| compound | case | method | remark | result |
|---|---|---|---|---|
| bare W(110) surface | Mo(CO)6 adsorbed on a full inhibitor layer of iodoethane (bound by EtI → C2H4* + I* + ½ H2; 2.7 per nm²), less one molecule per cell,, 1.48 nm² supercell | transition-state theory on optB88-vdW//r2SCAN+rVV10 | not checked against measurements; the reference layer relaxed to a lower form; with estimated vibrations | log10 k_des (k_des in s⁻¹) for desorption of the intact molecule at 150 °C 11.2; log10 k_des (k_des in s⁻¹) for desorption of the intact molecule at 250 °C 12.8 |
| a-SiO2 slab with 4.1 surface OH per nm² | tetraisopropoxohafnium adsorbed on a full inhibitor layer of bis(dimethylamino)dimethylsilane (bound by SiMe2(NMe2)2 + H* → SiC4H12N* + C2H7N; 2.1 per nm²), 1.45 nm² supercell | transition-state theory on rev-vdW-DF2//r2SCAN+rVV10 | not checked against measurements; one patch of a glass that a learned potential made; the slab has a lower form; with estimated vibrations | log10 k_des (k_des in s⁻¹) for desorption of the intact molecule at 150 °C 11.7 |